Calculated properties

formula  symmetry  system  method  theoretical band-gap energy [eV]
monoclinic SnGeBi4Te8  Cm  sheet, 1 layer  r²SCAN+D3(BJ)  0.42
(010) orthorhombic Li5ReN4 surface  Pmmn  6.7 Å film  HSE  3.27
(100) tetragonal HfTaSi surface  P4/nmm  9.5 Å film  HSE  0.00
(100) tetragonal VPt7 surface  I4/mmm  5.8 Å film  PBEsol+DMFT  0.00